DFT results

VW (Pm-3m), 1 + 1 superlattice / PBEsol / average DOS within approximately ±0.4 eV of the Fermi level 0.751 states/eV per atom
GeSbScSe<sub>4</sub>, two-dimensional (2D) nanosheet, two layers, turned 180°, Se over Se / PBE+D3(BJ) (remark: doubtful) / work function Φ 4.87 eV
Cl<sub>2</sub>I<sub>2</sub>KLi<sub>2</sub>Na (#160), 1 + 1 superlattice / PBE / formation enthalpy -1.57 eV atom⁻¹
S<sub>4</sub>SnV (#10) / PBE+D3(BJ) / average DOS within approximately ±0.4 eV of the Fermi level 0.513 states/eV per atom / electron spin polarization in an energy window around E<sub>F</sub> 49.52 % / largest single-site spin moment (m<sub>max</sub>) 0.789 μB
BrIn<sub>2</sub>P (#31) / revTPSS / calculated bandgap energy 0.99 eV
TaTiCo4Al2 (P4/mmm), 1 + 1 superlattice / PET-OMat-S (machine-learned potential) / atomic volume 12.7 A^3/atom
ordered Hf<sub>0.5</sub>Zr<sub>0.5</sub>Cl<sub>4</sub> (#2), 2 + 2 superlattice / vdW-DF-cx / formation enthalpy -2.12 eV atom⁻¹
Bi2Se3, sheet, two layers, parallel, Se over a deeper Se / PBE+D3(BJ) / bilayer E<sub>bind</sub> per unit area 0.397 J/m^2